Relaxed structures from a DFT study of interstitial N at the Si core of the Frank partial of vacancy type in SiC (P63mc)

They can include metastable forms and reference structures, such as a clean host or a free molecule. Learned potentials proposed many of the starting structures, and made any amorphous part.

The defect in the perfect supercell (C384NSi384, net moment 1 μB), relaxed in r2SCAN:
769
Lattice="15.992 -20.1532 0 15.992 20.1532 0 0 0 12.3107" pbc="T T T"
C 15.993 -18.273 0
Si 17.768 -17.639 0.001
C 17.768 -15.745 0
Si 15.986 -15.13 0.003
C 15.99 -13.237 0.001
C 21.323 -13.228 -0.001
Si 14.214 -12.604 0
Si 19.545 -12.599 0
C 8.887 -10.702 -0.001
C 14.216 -10.707 0
C 19.546 -10.704 -0.001
Si 10.665 -10.081 -0.001
Si 15.992 -10.083 0
Si 21.322 -10.079 -0.001
C 10.666 -8.192 -0.001
C 15.993 -8.193 -0.001
C 21.321 -8.189 -0.001
Si 7.117 -7.561 -0.001
Si 12.442 -7.561 -0.001
Si 17.768 -7.561 -0.001
Si 23.097 -7.556 -0.001
C 12.443 -5.666 -0.001
C 17.767 -5.666 -0.001
Si 10.668 -5.041 -0.001
Si 15.991 -5.042 -0.001
Si 26.64 -5.031 0.008
C 10.668 -3.152 -0.001
C 15.988 -3.153 -0.001
Si 8.893 -2.521 -0.001
Si 14.213 -2.521 -0.001
C 8.889 -0.625 -0.001
C 14.211 -0.625 -0.001
Si 0.013 -0.002 -0.001
Si 10.663 -0.001 -0.001
Si 15.986 -0.001 -0.001
C 5.334 1.887 -0.001
C 10.662 1.888 -0.001
C 15.987 1.888 -0.001
Si 7.11 2.519 -0.001
Si 12.437 2.52 -0.001
Si 17.763 2.519 -0.001
Si 28.425 2.494 0.013
C 7.109 4.414 -0.001
C 12.437 4.415 -0.001
C 17.765 4.414 -0.001
C 28.426 4.401 0.002
Si 5.331 5.036 -0.001
Si 10.661 5.039 -0.001
Si 15.99 5.037 -0.001
Si 21.318 5.039 -0.001
C 10.661 6.928 -0.001
C 15.992 6.925 -0.001
C 21.321 6.927 -0.001
Si 8.884 7.558 -0.001
Si 14.215 7.557 -0.001
Si 19.546 7.555 -0.001
Si 24.877 7.557 -0.001
C 8.885 9.454 0
C 14.218 9.452 -0.001
Si 10.662 10.077 -0.001
Si 21.327 10.073 -0.001
C 10.662 11.967 0
C 12.437 14.497 0.003
Si 15.071 -17.675 1.538
C 15.094 -15.763 1.538
Si 13.322 -15.128 1.538
Si 18.656 -15.12 1.538
C 13.325 -13.235 1.538
C 18.657 -13.231 1.538
Si 11.55 -12.601 1.538
Si 16.879 -12.604 1.538
C 11.552 -10.705 1.538
C 16.881 -10.707 1.538
C 22.211 -10.701 1.538
Si 8 -10.079 1.538
Si 13.328 -10.083 1.538
Si 18.657 -10.082 1.538
C 8.003 -8.191 1.538
C 13.329 -8.193 1.538
C 18.657 -8.192 1.538
C 23.986 -8.187 1.538
Si 9.779 -7.561 1.538
Si 15.105 -7.562 1.538
Si 20.432 -7.559 1.538
Si 25.762 -7.556 1.538
C 9.782 -5.666 1.538
C 15.105 -5.667 1.538
C 20.43 -5.663 1.538
C 25.754 -5.659 1.538
Si 8.008 -5.042 1.538
Si 13.329 -5.042 1.538
Si 18.653 -5.041 1.538
Si 23.974 -5.033 1.538
C 2.71 -3.16 1.538
C 8.009 -3.153 1.538
C 13.328 -3.153 1.538
C 18.648 -3.152 1.538
C 23.954 -3.14 1.538
Si 6.235 -2.522 1.538
Si 11.553 -2.521 1.538
Si 16.873 -2.52 1.538
Si 22.18 -2.514 1.538
Si 27.126 -2.336 1.539
N 28.791 -2.318 1.537
C 0.903 -0.633 1.538
C 6.227 -0.626 1.538
C 11.55 -0.625 1.538
C 16.871 -0.625 1.538
C 22.182 -0.62 1.538
C 27.309 -0.473 1.539
Si 29.229 -0.224 1.538
Si 2.677 -0.005 1.538
Si 8.001 -0.001 1.538
Si 13.325 -0.001 1.538
Si 18.645 0 1.538
Si 23.953 0.009 1.538
C 29.294 1.803 1.538
C 2.669 1.883 1.538
C 7.998 1.888 1.538
C 13.325 1.888 1.538
C 18.65 1.889 1.538
C 23.972 1.896 1.538
Si 4.444 2.517 1.538
Si 9.774 2.52 1.538
Si 15.1 2.519 1.538
Si 20.426 2.521 1.538
Si 25.747 2.538 1.538
C 4.443 4.412 1.538
C 9.773 4.415 1.538
C 15.101 4.414 1.538
C 20.43 4.415 1.538
C 25.755 4.425 1.538
Si 7.996 5.038 1.538
Si 13.325 5.038 1.538
Si 18.654 5.037 1.538
Si 23.982 5.043 1.538
C 7.996 6.927 1.538
C 13.326 6.927 1.538
C 18.657 6.925 1.538
C 23.986 6.93 1.538
Si 6.219 7.557 1.538
Si 11.55 7.559 1.538
Si 16.881 7.554 1.538
Si 22.21 7.558 1.538
C 16.885 9.447 1.538
C 11.552 9.455 1.538
C 22.214 9.451 1.538
Si 7.995 10.077 1.538
Si 13.331 10.076 1.538
Si 18.664 10.069 1.538
C 13.337 11.968 1.538
C 18.671 11.955 1.538
Si 15.134 12.57 1.538
Si 20.447 12.59 1.538
C 15.162 14.448 1.538
C 20.457 14.484 1.538
Si 13.385 15.029 1.538
Si 18.685 15.104 1.538
C 13.739 16.856 1.537
Si 16.939 17.625 1.538
C 15.993 -18.273 3.076
Si 17.768 -17.639 3.075
C 17.768 -15.745 3.076
Si 15.986 -15.13 3.073
C 10.661 -13.229 3.078
C 15.99 -13.237 3.075
C 21.323 -13.228 3.077
Si 14.214 -12.604 3.076
Si 19.545 -12.599 3.077
C 8.887 -10.702 3.077
C 14.216 -10.707 3.077
C 19.546 -10.704 3.077
Si 10.665 -10.081 3.077
Si 15.992 -10.083 3.077
Si 21.322 -10.079 3.077
C 10.666 -8.192 3.077
C 15.993 -8.193 3.077
C 21.321 -8.189 3.077
Si 7.117 -7.561 3.077
Si 12.442 -7.561 3.077
Si 17.768 -7.561 3.077
Si 23.097 -7.556 3.077
C 7.122 -5.666 3.078
C 12.443 -5.666 3.077
C 17.767 -5.666 3.077
C 23.093 -5.66 3.078
Si 5.348 -5.043 3.078
Si 10.668 -5.041 3.077
Si 15.991 -5.042 3.077
Si 21.314 -5.038 3.079
Si 26.64 -5.032 3.069
C 5.354 -3.154 3.079
C 10.668 -3.152 3.077
C 15.988 -3.153 3.077
C 21.305 -3.149 3.081
C 26.562 -3.143 3.104
Si 3.583 -2.523 3.082
Si 8.893 -2.521 3.077
Si 14.213 -2.521 3.077
Si 19.53 -2.519 3.079
Si 24.796 -2.507 3.111
C 30.24 -0.654 3.098
C 3.566 -0.628 3.078
C 8.889 -0.625 3.077
C 14.211 -0.625 3.077
C 19.529 -0.624 3.079
C 24.814 -0.612 3.098
Si 0.013 -0.002 3.077
Si 5.339 -0.002 3.078
Si 10.663 -0.001 3.077
Si 15.986 -0.001 3.077
Si 21.302 0.003 3.08
Si 26.567 0.073 3.106
C 5.334 1.887 3.077
C 10.662 1.888 3.077
C 15.987 1.888 3.077
C 21.311 1.891 3.079
C 26.619 1.936 3.099
Si 7.11 2.519 3.077
Si 12.437 2.52 3.077
Si 17.763 2.519 3.077
Si 23.088 2.525 3.08
Si 28.425 2.494 3.063
C 7.109 4.414 3.077
C 12.437 4.415 3.077
C 17.765 4.414 3.077
C 23.094 4.419 3.078
C 28.426 4.401 3.075
Si 5.331 5.036 3.077
Si 10.661 5.039 3.077
Si 15.99 5.037 3.077
Si 21.318 5.039 3.078
Si 26.651 5.035 3.079
C 10.661 6.928 3.077
C 15.992 6.925 3.077
C 21.321 6.927 3.077
Si 8.884 7.558 3.077
Si 14.215 7.557 3.077
Si 19.546 7.555 3.078
Si 24.877 7.557 3.077
C 19.55 9.449 3.078
C 8.885 9.454 3.077
C 14.218 9.452 3.077
Si 10.662 10.077 3.077
Si 15.999 10.067 3.08
Si 21.327 10.073 3.078
C 10.662 11.967 3.076
C 16.008 11.951 3.083
C 21.332 11.961 3.078
Si 12.439 12.594 3.078
Si 17.788 12.583 3.079
C 12.436 14.497 3.074
C 17.804 14.474 3.081
Si 16.036 15.092 3.084
C 16.116 16.976 3.115
Si 14.385 17.625 3.15
Si 15.1 -17.644 4.613
C 15.101 -15.748 4.616
Si 13.323 -15.126 4.612
Si 18.656 -15.12 4.615
C 13.326 -13.234 4.615
C 18.657 -13.231 4.615
Si 11.551 -12.599 4.616
Si 16.879 -12.604 4.614
C 11.552 -10.704 4.616
C 16.88 -10.707 4.615
C 22.212 -10.701 4.616
Si 8 -10.079 4.616
Si 13.329 -10.082 4.615
Si 18.656 -10.082 4.616
C 8.003 -8.191 4.616
C 13.329 -8.193 4.616
C 18.657 -8.192 4.616
C 23.988 -8.186 4.616
Si 9.78 -7.56 4.616
Si 15.105 -7.562 4.616
Si 20.432 -7.56 4.616
Si 25.764 -7.554 4.617
C 9.782 -5.665 4.616
C 15.105 -5.667 4.616
C 20.43 -5.665 4.617
C 25.762 -5.658 4.615
Si 8.008 -5.041 4.617
Si 13.329 -5.042 4.616
Si 18.652 -5.041 4.617
Si 23.978 -5.04 4.62
C 2.714 -3.157 4.631
C 8.009 -3.152 4.617
C 13.328 -3.153 4.615
C 18.647 -3.152 4.618
C 23.947 -3.152 4.639
C 29.33 -3.154 4.592
Si 6.236 -2.521 4.618
Si 11.553 -2.52 4.615
Si 16.873 -2.521 4.617
Si 22.179 -2.516 4.628
Si 27.536 -2.499 4.593
C 0.906 -0.63 4.621
C 6.227 -0.626 4.617
C 11.55 -0.625 4.615
C 16.871 -0.625 4.617
C 22.181 -0.622 4.625
C 27.526 -0.609 4.598
Si 2.678 -0.002 4.618
Si 8.002 -0.001 4.616
Si 13.324 -0.001 4.616
Si 18.645 0 4.618
Si 23.951 0.011 4.632
Si 29.319 -0.008 4.608
C 2.669 1.886 4.615
C 7.999 1.888 4.616
C 13.324 1.888 4.616
C 18.649 1.889 4.617
C 23.97 1.898 4.624
C 29.315 1.878 4.613
Si 4.444 2.518 4.616
Si 9.774 2.52 4.616
Si 15.1 2.519 4.616
Si 20.425 2.521 4.617
Si 25.747 2.544 4.631
C 4.443 4.412 4.616
C 9.773 4.415 4.616
C 15.101 4.414 4.616
C 20.429 4.415 4.617
C 25.754 4.43 4.624
Si 7.996 5.038 4.616
Si 13.325 5.038 4.616
Si 18.654 5.037 4.616
Si 23.98 5.045 4.619
C 7.996 6.927 4.616
C 13.326 6.928 4.616
C 18.657 6.925 4.616
C 23.985 6.931 4.617
Si 6.219 7.557 4.616
Si 11.55 7.559 4.616
Si 16.881 7.554 4.617
Si 22.21 7.559 4.616
C 16.885 9.447 4.619
C 11.551 9.455 4.616
C 22.214 9.452 4.616
Si 7.996 10.077 4.616
Si 13.329 10.076 4.615
Si 18.663 10.071 4.618
C 13.331 11.966 4.615
C 18.669 11.958 4.62
Si 15.112 12.591 4.615
Si 20.447 12.591 4.618
C 15.116 14.486 4.612
C 20.455 14.485 4.619
Si 13.336 15.112 4.611
Si 18.683 15.108 4.621
Si 16.945 17.63 4.644
C 26.657 -3.143 6.146
C 15.991 -18.271 6.154
Si 17.769 -17.639 6.154
C 17.768 -15.744 6.154
Si 15.989 -15.123 6.154
C 10.662 -13.225 6.156
C 15.991 -13.233 6.154
C 21.323 -13.228 6.155
Si 14.214 -12.603 6.154
Si 19.545 -12.6 6.154
C 8.888 -10.701 6.155
C 14.216 -10.707 6.154
C 19.546 -10.704 6.155
Si 10.665 -10.08 6.154
Si 15.992 -10.083 6.154
Si 21.322 -10.079 6.155
C 10.666 -8.191 6.154
C 15.993 -8.194 6.154
C 21.322 -8.191 6.155
Si 7.117 -7.56 6.155
Si 12.443 -7.561 6.154
Si 17.768 -7.562 6.155
Si 23.098 -7.559 6.156
C 7.121 -5.666 6.156
C 12.444 -5.666 6.155
C 17.766 -5.667 6.155
C 23.094 -5.665 6.158
Si 5.348 -5.041 6.157
Si 10.669 -5.041 6.155
Si 15.99 -5.042 6.155
Si 21.315 -5.041 6.157
Si 26.656 -5.033 6.152
C 5.355 -3.153 6.16
C 10.669 -3.152 6.154
C 15.987 -3.153 6.154
C 21.303 -3.152 6.162
Si 3.584 -2.521 6.163
Si 8.896 -2.52 6.154
Si 14.213 -2.521 6.154
Si 19.53 -2.52 6.159
Si 24.869 -2.515 6.157
C 3.567 -0.626 6.157
C 8.89 -0.625 6.154
C 14.21 -0.625 6.154
C 19.529 -0.625 6.158
C 24.864 -0.62 6.155
C 30.205 -0.629 6.155
Si 0.004 -0.006 6.154
Si 5.34 -0.001 6.156
Si 10.664 0 6.154
Si 15.984 -0.001 6.155
Si 21.302 0.003 6.16
Si 26.645 0.004 6.153
C 5.334 1.888 6.155
C 10.662 1.889 6.155
C 15.986 1.888 6.155
C 21.309 1.891 6.158
C 26.644 1.892 6.156
Si 7.11 2.519 6.155
Si 12.437 2.52 6.155
Si 17.761 2.52 6.155
Si 23.085 2.526 6.159
Si 28.426 2.514 6.152
C 7.109 4.414 6.155
C 12.437 4.415 6.155
C 17.764 4.414 6.155
C 23.091 4.419 6.157
C 28.426 4.41 6.154
Si 5.33 5.036 6.155
Si 10.661 5.039 6.155
Si 15.989 5.038 6.155
Si 21.317 5.04 6.156
Si 26.65 5.042 6.157
C 10.661 6.928 6.155
C 15.991 6.926 6.155
C 21.321 6.928 6.155
Si 8.884 7.559 6.155
Si 14.215 7.558 6.155
Si 19.546 7.556 6.155
Si 24.877 7.558 6.155
C 19.55 9.45 6.156
C 8.886 9.454 6.154
C 14.217 9.453 6.155
Si 10.662 10.078 6.155
Si 15.996 10.074 6.155
Si 21.327 10.074 6.156
C 10.663 11.968 6.154
C 15.999 11.963 6.155
C 21.332 11.962 6.156
Si 12.441 12.598 6.154
Si 17.778 12.593 6.155
C 12.443 14.493 6.152
C 17.781 14.488 6.154
Si 16.004 15.111 6.155
C 16.006 17 6.155
Si 14.223 17.633 6.154
Si 15.101 -17.64 7.693
C 15.102 -15.745 7.693
Si 13.324 -15.122 7.693
Si 18.656 -15.12 7.693
C 13.326 -13.232 7.693
C 18.657 -13.231 7.693
Si 11.551 -12.596 7.693
Si 16.879 -12.602 7.693
C 11.552 -10.702 7.693
C 16.88 -10.707 7.693
C 22.212 -10.701 7.693
Si 8.001 -10.079 7.693
Si 13.329 -10.082 7.693
Si 18.656 -10.082 7.693
C 8.004 -8.191 7.693
C 13.33 -8.193 7.693
C 18.656 -8.193 7.694
C 23.989 -8.188 7.694
Si 9.78 -7.56 7.693
Si 15.105 -7.562 7.693
Si 20.431 -7.561 7.694
Si 25.766 -7.553 7.694
C 9.783 -5.665 7.693
C 15.105 -5.667 7.693
C 20.428 -5.667 7.694
C 25.767 -5.656 7.694
Si 8.009 -5.041 7.693
Si 13.33 -5.042 7.693
Si 18.651 -5.042 7.694
Si 23.986 -5.038 7.694
C 2.682 -3.152 7.693
C 8.013 -3.152 7.693
C 13.328 -3.153 7.693
C 18.643 -3.153 7.694
C 29.322 -3.153 7.693
C 23.983 -3.149 7.694
Si 6.242 -2.52 7.693
Si 11.554 -2.52 7.693
Si 16.87 -2.521 7.694
Si 22.2 -2.518 7.694
Si 27.541 -2.516 7.694
C 0.894 -0.628 7.693
C 6.23 -0.625 7.693
C 11.55 -0.625 7.693
C 16.869 -0.626 7.694
C 22.198 -0.623 7.694
C 27.536 -0.622 7.694
Si 2.673 -0.003 7.693
Si 8.003 0 7.693
Si 13.324 -0.001 7.693
Si 18.642 0 7.694
Si 23.977 0.004 7.694
Si 29.317 -0.003 7.693
C 2.667 1.885 7.693
C 7.999 1.889 7.693
C 13.324 1.888 7.693
C 18.646 1.889 7.694
C 23.978 1.892 7.694
C 29.315 1.884 7.693
Si 4.444 2.517 7.693
Si 9.774 2.52 7.693
Si 15.099 2.519 7.693
Si 20.422 2.523 7.694
Si 25.758 2.522 7.694
C 4.443 4.412 7.693
C 9.773 4.415 7.693
C 15.101 4.414 7.693
C 20.427 4.416 7.694
C 25.759 4.416 7.693
Si 7.996 5.038 7.693
Si 13.325 5.039 7.693
Si 18.652 5.038 7.693
Si 23.983 5.041 7.694
C 7.996 6.927 7.693
C 13.326 6.928 7.693
C 18.655 6.926 7.693
C 23.988 6.928 7.693
Si 6.219 7.557 7.693
Si 11.55 7.559 7.693
Si 16.88 7.557 7.693
Si 22.211 7.557 7.693
C 11.551 9.455 7.693
C 16.883 9.451 7.693
C 22.215 9.451 7.693
Si 7.997 10.076 7.694
Si 13.329 10.077 7.693
Si 18.662 10.074 7.693
C 13.33 11.967 7.694
C 18.665 11.962 7.693
Si 15.109 12.595 7.693
Si 20.443 12.594 7.693
C 15.111 14.49 7.693
C 20.447 14.488 7.693
Si 13.332 15.113 7.693
Si 18.671 15.113 7.693
Si 16.893 17.632 7.693
C 15.991 -18.271 9.233
Si 17.769 -17.639 9.233
C 17.768 -15.744 9.233
Si 15.989 -15.123 9.233
C 10.662 -13.225 9.231
C 15.991 -13.233 9.233
C 21.323 -13.228 9.232
Si 14.214 -12.603 9.233
Si 19.545 -12.6 9.233
C 8.888 -10.701 9.232
C 14.216 -10.707 9.233
C 19.546 -10.704 9.232
Si 10.665 -10.08 9.233
Si 15.992 -10.083 9.233
Si 21.322 -10.079 9.232
C 10.666 -8.191 9.232
C 15.993 -8.194 9.233
C 21.322 -8.191 9.232
Si 7.117 -7.56 9.232
Si 12.443 -7.561 9.232
Si 17.768 -7.562 9.232
Si 23.098 -7.559 9.231
C 7.121 -5.666 9.231
C 12.444 -5.666 9.232
C 17.766 -5.667 9.232
C 23.094 -5.665 9.229
Si 5.348 -5.041 9.23
Si 10.669 -5.041 9.232
Si 15.99 -5.042 9.232
Si 21.315 -5.041 9.23
Si 26.656 -5.033 9.236
C 5.356 -3.153 9.227
C 10.669 -3.152 9.233
C 15.987 -3.153 9.233
C 21.303 -3.152 9.225
C 26.657 -3.143 9.242
Si 3.585 -2.521 9.223
Si 8.896 -2.52 9.232
Si 14.213 -2.521 9.233
Si 19.53 -2.52 9.228
Si 24.869 -2.515 9.231
C 3.567 -0.626 9.229
C 8.89 -0.625 9.232
C 14.21 -0.625 9.233
C 19.529 -0.625 9.229
C 24.864 -0.62 9.232
C 30.205 -0.629 9.232
Si 0.004 -0.005 9.233
Si 5.34 -0.001 9.231
Si 10.664 0 9.232
Si 15.984 -0.001 9.232
Si 21.302 0.003 9.227
Si 26.645 0.004 9.235
C 5.334 1.888 9.232
C 10.662 1.889 9.232
C 15.986 1.888 9.232
C 21.309 1.891 9.229
C 26.644 1.892 9.231
Si 7.11 2.519 9.232
Si 12.437 2.52 9.232
Si 17.761 2.52 9.232
Si 23.085 2.526 9.228
Si 28.426 2.514 9.236
C 7.109 4.414 9.232
C 12.437 4.415 9.232
C 17.764 4.414 9.232
C 23.091 4.419 9.23
C 28.426 4.41 9.233
Si 5.331 5.036 9.232
Si 10.661 5.039 9.232
Si 15.989 5.038 9.232
Si 21.317 5.04 9.231
Si 26.65 5.042 9.23
C 10.661 6.928 9.232
C 15.991 6.926 9.232
C 21.321 6.928 9.232
Si 8.884 7.559 9.232
Si 14.215 7.558 9.232
Si 19.546 7.556 9.232
Si 24.877 7.558 9.232
C 19.55 9.45 9.231
C 8.886 9.454 9.233
C 14.217 9.453 9.232
Si 10.662 10.078 9.232
Si 15.996 10.074 9.232
Si 21.327 10.074 9.231
C 10.663 11.968 9.233
C 15.999 11.963 9.232
C 21.332 11.962 9.231
Si 12.441 12.598 9.233
Si 17.778 12.593 9.232
C 12.443 14.493 9.236
C 17.781 14.488 9.232
Si 16.004 15.111 9.232
C 16.006 17 9.231
Si 14.223 17.633 9.233
C 23.947 -3.152 10.749
Si 16.946 17.63 10.743
Si 15.1 -17.643 10.774
C 15.101 -15.748 10.771
Si 13.323 -15.126 10.775
Si 18.656 -15.12 10.772
C 13.326 -13.234 10.772
C 18.657 -13.231 10.772
Si 11.551 -12.599 10.771
Si 16.879 -12.604 10.773
C 11.552 -10.704 10.771
C 16.88 -10.707 10.772
C 22.212 -10.701 10.771
Si 8 -10.079 10.771
Si 13.329 -10.082 10.772
Si 18.656 -10.082 10.771
C 8.003 -8.191 10.771
C 13.329 -8.193 10.771
C 18.657 -8.192 10.771
C 23.988 -8.186 10.771
Si 9.78 -7.56 10.771
Si 15.105 -7.562 10.771
Si 20.432 -7.56 10.771
Si 25.765 -7.554 10.771
C 9.782 -5.665 10.771
C 15.105 -5.667 10.771
C 20.43 -5.665 10.77
C 25.762 -5.658 10.773
Si 8.008 -5.041 10.77
Si 13.329 -5.042 10.771
Si 18.652 -5.041 10.77
Si 23.978 -5.04 10.767
C 2.715 -3.157 10.755
C 8.009 -3.152 10.77
C 13.328 -3.153 10.772
C 18.647 -3.152 10.769
C 29.33 -3.154 10.795
Si 6.236 -2.521 10.769
Si 11.553 -2.52 10.772
Si 16.873 -2.521 10.771
Si 22.18 -2.516 10.759
Si 27.536 -2.499 10.794
C 0.906 -0.63 10.766
C 6.227 -0.626 10.77
C 11.55 -0.625 10.771
C 16.871 -0.625 10.771
C 22.181 -0.622 10.762
C 27.526 -0.609 10.789
Si 2.678 -0.002 10.768
Si 8.002 -0.001 10.771
Si 13.324 -0.001 10.771
Si 18.645 0 10.77
Si 23.951 0.011 10.756
Si 29.32 -0.008 10.779
C 2.669 1.886 10.772
C 7.999 1.888 10.771
C 13.324 1.888 10.771
C 18.649 1.889 10.771
C 23.97 1.898 10.763
C 29.315 1.878 10.774
Si 4.444 2.518 10.771
Si 9.774 2.52 10.771
Si 15.1 2.519 10.771
Si 20.425 2.521 10.77
Si 25.746 2.544 10.757
C 4.443 4.412 10.771
C 9.773 4.415 10.771
C 15.101 4.414 10.771
C 20.429 4.415 10.771
C 25.754 4.43 10.763
Si 7.996 5.038 10.771
Si 13.325 5.038 10.771
Si 18.654 5.037 10.771
Si 23.98 5.045 10.768
C 7.996 6.927 10.771
C 13.326 6.928 10.771
C 18.657 6.925 10.771
C 23.985 6.931 10.771
Si 6.219 7.557 10.771
Si 11.55 7.559 10.771
Si 16.881 7.554 10.77
Si 22.21 7.559 10.771
C 16.885 9.447 10.768
C 11.551 9.455 10.771
C 22.214 9.452 10.771
Si 7.996 10.077 10.771
Si 13.329 10.076 10.772
Si 18.663 10.071 10.769
C 13.331 11.966 10.772
C 18.669 11.958 10.768
Si 15.112 12.591 10.772
Si 20.447 12.591 10.769
C 15.116 14.486 10.774
C 20.455 14.485 10.768
Si 13.336 15.113 10.776
Si 18.683 15.108 10.766
Si 14.386 17.625 12.236
C 10.661 -13.229 12.309
C 7.122 -5.666 12.309
C 23.093 -5.66 12.309
Si 5.348 -5.043 12.308
Si 21.314 -5.038 12.309
C 5.354 -3.154 12.308
C 21.305 -3.149 12.306
C 26.563 -3.143 12.284
Si 3.583 -2.523 12.305
Si 19.53 -2.519 12.308
Si 24.796 -2.507 12.276
C 30.24 -0.654 12.289
C 3.566 -0.628 12.308
C 19.529 -0.624 12.309
C 24.814 -0.612 12.289
Si 5.339 -0.002 12.309
Si 21.302 0.003 12.307
Si 26.568 0.073 12.282
C 21.311 1.891 12.308
C 26.62 1.936 12.288
Si 23.088 2.525 12.307
C 23.094 4.419 12.309
Si 26.651 5.035 12.308
C 19.55 9.449 12.309
Si 15.999 10.067 12.307
C 16.008 11.951 12.304
C 21.332 11.961 12.309
Si 12.439 12.594 12.309
Si 17.788 12.583 12.308
C 17.804 14.474 12.306
Si 16.037 15.092 12.303
C 16.117 16.976 12.272
